Rb4MgO3 (space group P21/c) by r²SCAN+rVV10 => formation energy -1.5 eV/atom
Pt14Te25 (space group P3) by optB86b-vdW => formation energy -0.3 eV/atom
CaTe3 (space group P4/mmm) by r²SCAN+rVV10 => formation energy -0.9 eV/atom
Be2Ga2V6O20·H2O (space group P1) by r²SCAN => formation energy -2.3 eV/atom
Cd4ZnTe5 (space group I-4) by r²SCAN+rVV10 => formation energy -0.5 eV/atom
FeVW6Se16 (space group Pmm2) by r²SCAN+rVV10 => formation energy -0.6 eV/atom
KAlTe2 (space group I4/mcm) by r²SCAN => formation energy -1.0 eV/atom
Ag2BiCl2F3 (space group P-1) by HSE06 => formation energy -1.5 eV/atom
LiGaO2 (space group P-3m1) by r²SCAN+rVV10 => formation energy -2.0 eV/atom
BaCaYCuTeSe3 (space group Cmc21) by r²SCAN+rVV10 => formation energy -1.9 eV/atom
Sr3Ru8O16 (space group P-1) by r²SCAN => formation energy -1.5 eV/atom
Cs2GaTaSe4S (space group P21) by r²SCAN+rVV10 => formation energy -1.2 eV/atom
HfSnO4 (space group Cmmm) by r²SCAN => formation energy -2.8 eV/atom
Sr6HfO8 (space group Fm-3m) by SCAN => formation energy -3.2 eV/atom
Rh4Ti6N5 (space group P-3m1), no spin by r²SCAN => formation energy -1.3 eV/atom
zinc-blende SnGe by r²SCAN => formation energy 0.0 eV/atom